## orthorhombic Rb2HfTeS2 (Cmcm, orthorhombic)
r2SCAN+rVV10 results
electron m* (∥ c): 0.27 m0
a-axis electron effective mass: 2.0 m0
electron effective mass m_e* along the b direction: 8.2 m0